First-principles data

formula; space group; case; functional; remark; electron work function [eV]
NbWSnS₆; -; selenium substituting for sulfur (next to 2 Nb and 1 W) in a sheet, 1-in-30 replacement; DFT-LDA; -; 6.0
Ir₃Rh; -; (0001)-oriented film, ~11 Å thick, outermost Ir replaced by Zn; SG4; -; 4.7
Nb₃Au (1 1 0) surface; P4/mmm, tetragonal; 4.8 Å thick layer; r2SCAN+SOC; -; 4.3
V₇Mo₂ (1 0 0) surface; C2/m, monoclinic; 13.5 Å thick layer; HSE; -; 3.7
Ba₂MgSn₆ (112̄0) surface; P3̄m1, trigonal; 10.4 Å thick layer; vdW-DF; -; 3.6
AuIn4Sb; R-3m; (11-20) surface, 9.2 Å film; HSE; doubtful; 4.1
Ti₆PtGe₂ (101̄0) surface; P6̄2m, hexagonal; 6.2 Å thick layer; GGA-PBEsol; -; 4.2
Y₅RuAg₄; -; (101)-oriented film, around 10 Å in thickness, indices relative to the ordered structure's axes, outermost Ag exchanged for Zn; HSE; -; 3.4
Bi₃S₄; R3̄m, rhombohedral; free-standing 2D crystal, 2 monolayers; r2SCAN+D3(BJ); doubtful; 4.8
Nb₄C₂SiGe (112̄0) surface; P6̄m2, hexagonal; 6.4 Å thick layer; HISS; -; 4.0
Co₂NiSi₃ (101̄0) surface; P3̄m1, trigonal; 13.5 Å thick layer; HSE; -; 5.0
Ba3AuAg3; C2/m; (100) surface, 11.2 Å film; r²SCAN; -; 2.4